First-principles data

compound & system & method & result \\
\hline
Hf0.5Zr0.5O2:Er (Pca2₁, 6.25% cation-site substitution, 1.56% of O sites vacant for charge balance) & (111)-oriented film at -2% epitaxial strain, biaxial, one Hf15Zr15Er2O63 special quasirandom structure, uniform switching through the t-phase & r2SCAN+rVV10 & anion switching displacement relative to the cations (mean) 0.558 angstrom; mean effective charge of an anion over its switching displacement -1.97 e \\
gaseous ScH(tBu)2 & name: bis(tert-butyl)hydridoscandium & ωB97X-D3(BJ) & E_ZPE 6.650 eV \\